Simulation summary

gas-phase dissociative electron attachment e⁻ + SnHMe3 → SnHMe2 + CH3⁻
functional: CCSD(T)//ωB97X-D3(BJ)
remark: not checked against measurements
thermochemical threshold energy at 0 K: 2.93 eV

gas-phase dissociative electron attachment e⁻ + AlMe2(SH) → AlMe2 + SH⁻
functional: PBE0-D3(BJ)//ωB97X-D3(BJ)
remark: not checked against measurements
thermochemical threshold energy at 0 K: 1.90 eV

gas-phase dissociative ionization e⁻ + SiMe3(dmp) → SiMe2(dmp) + CH3⁺ + 2 e⁻, dmp: 3-dimethylaminopropyl
functional: r2SCAN-D4//ωB97X-D3(BJ)
remark: not checked against measurements
thermochemical threshold energy at 0 K: 13.72 eV

the gas-phase dissociative ionization e⁻ + GaBrI → GaI + Br⁺ + 2 e⁻
functional: ωB97M-V//ωB97X-D3(BJ)
remark: not checked against measurements
thermochemical threshold energy at 0 K: 13.26 eV